Calculated properties

## gaseous TiEtCl⁻, quartet, rearranged, anion of: chloro(ethyl)titanium
ωB97X-D3(BJ) results
remark: a ground state's spin is unsure
shortest Ti–C interatomic distance: 2.209 Å
Ti–Cl distance: 2.395 Å

## gaseous TiCp(OMe)2⁻, singlet, anion of: (cyclopentadienyl)dimethoxotitanium
ωB97X-D3(BJ) results
remark: a ground state's spin is unsure; more diffuse functions might bind the anion more; the ion is at best metastable
min. Ti-C distance (centre to ligand): 2.320 Å
maximum Ti–C distance (central atom to ligand): 2.427 Å
min. Ti-O distance (centre to ligand): 1.893 Å
maximum Ti–O distance (central atom to ligand): 1.904 Å
smallest Cp–Ti–O bond angle: 120 degrees
max ∠(Cp–Ti–O): 127 degrees

## gaseous TiCp2HCl
PBE0-D3(BJ) results
closest Ti-C separation between the central atom and its ligands: 2.332 Å
longest Ti–C distance from central atom to ligand: 2.380 Å
d(Ti-H), centre to ligand: 1.664 Å
d(Ti-Cl), centre to ligand: 2.296 Å
q(Ti) of the central atom, IAO: 1.07 e
QTAIM charge on the central Ti: 1.78 e

## gaseous Ti(MeCp)Cl3
PBE0-D3(BJ) results
closest Ti-C separation between the central atom and its ligands: 2.331 Å
longest Ti–C distance from central atom to ligand: 2.352 Å
d(Ti-Cl), centre to ligand: 2.214 Å
q(Ti) of the central atom, IAO: 1.19 e
QTAIM charge on the central Ti: 1.98 e

## gaseous TiCp2Me⁻, triplet, anion of: bis(cyclopentadienyl)(methyl)titanium
ωB97X-D3(BJ) results
min. Ti-C distance (centre to ligand): 2.273 Å
maximum Ti–C distance (central atom to ligand): 2.435 Å
smallest C–Ti–Cp(centroid) angle: 108 degrees
greatest angle between the Ti–C and Ti–Cp vectors: 110 degrees
Cg–Ti–Cg angle (Cg = Cp ring centroid): 142 degrees

## gaseous TiCpBr3⁺, doublet, cation of: tribromo(cyclopentadienyl)titanium
ωB97X-D3(BJ) results
min. Ti-C distance (centre to ligand): 2.289 Å
maximum Ti–C distance (central atom to ligand): 2.312 Å
min. Ti-Br distance (centre to ligand): 2.288 Å
maximum Ti–Br distance (central atom to ligand): 2.429 Å
narrowest Br–Ti–Br angle: 72 degrees
maximum bond angle θ(Br-Ti-Br): 109 degrees

## gaseous TiCpH3⁺, doublet, rearranged, cation of: (cyclopentadienyl)trihydridotitanium
ωB97X-D3(BJ) results
shortest Ti–C interatomic distance: 2.261 Å
shortest Ti–H interatomic distance: 1.684 Å

## gaseous Ti(MeCp)I3⁺, doublet, rearranged, cation of: triiodo(methylcyclopentadienyl)titanium
ωB97X-D3(BJ) results
shortest Ti–C interatomic distance: 2.277 Å
shortest Ti–I interatomic distance: 2.483 Å

## gaseous TiEt⁺, triplet, rearranged, cation of: ethyltitanium
ωB97X-D3(BJ) results
shortest Ti–C interatomic distance: 2.034 Å

## gaseous Ti(MeCp)F3⁺, doublet, cation of: trifluoro(methylcyclopentadienyl)titanium
ωB97X-D3(BJ) results
min. Ti-C distance (centre to ligand): 2.441 Å
maximum Ti–C distance (central atom to ligand): 2.490 Å
min. Ti-F distance (centre to ligand): 1.729 Å
maximum Ti–F distance (central atom to ligand): 1.734 Å
narrowest F–Ti–F angle: 105 degrees
maximum bond angle θ(F-Ti-F): 110 degrees